Calculated properties

[PBEsol on r²SCAN+rVV10 geometries] free-standing (001) slab of polar orthorhombic (Pca21) HfO2 with 6 cation layers, polar c direction, each 52 Å² 1×2 cell carrying 2 OH⁻ on its positive polar surface and as many H⁺ on its negative one, with 1 Zr in place of Hf in the outermost cation plane on the positive side (remark: the same calculation in r2SCAN+rVV10 missed its lab check): segregation energy from the film's middle (negative if favorable) = -0.077 eV per Zr